DFT results

At the GGA-PBEsol level, ordered BaTiSe1.5Te1.5 (P-6m2) (at 2 GPa) shows a density of states within about 0.2 eV of the Fermi level of 0.419 states/eV per atom.
At the GGA-PBE level, Ti2Nb3N5 (R-3m) (+1% biaxial strain in the (11-20) plane) shows a density of states within about 0.2 eV of the Fermi level of 0.470 states/eV per atom, an energy relative to the unstrained cell of 3.426 meV/atom and a mean in-plane stress, positive in tension of 5.126 GPa.
At the optB88-vdW level, ordered Ge0.5Si1.5C3 (Cm) (+2.4% biaxial strain in the (010) plane) shows a density of states within about 0.2 eV of the Fermi level of 0.155 states/eV per atom.
At the GGA-PBE level, YNi2P2 (I4/mmm) shows a density of states within about 0.2 eV of the Fermi level of 0.298 states/eV per atom.
At the LDA level, MoC (P63/mmc) (on the lattice of MoN) shows a density of states within about 0.2 eV of the Fermi level of 0.343 states/eV per atom and a mean Fermi velocity of 4.405 10⁵ m/s.
According to revPBE, LiCu2 (P-3m1) has a density of states within about 0.2 eV of the Fermi level of 0.302 states/eV per atom and a mean Fermi velocity of 9.271 10⁵ m/s.
According to GGA-PBE, CsCl-type VRu has a density of states within about 0.2 eV of the Fermi level of 1.615 states/eV per atom.
According to GGA-PBEsol, an ultrathin sheet of Ta2PdS6 (+0.5% biaxial strain in its plane) has a density of states within about 0.2 eV of the Fermi level of 0.161 states/eV per atom, an energy relative to the unstrained cell of 0.497 meV/atom and a mean in-plane stress, positive in tension of 0.555 N/m.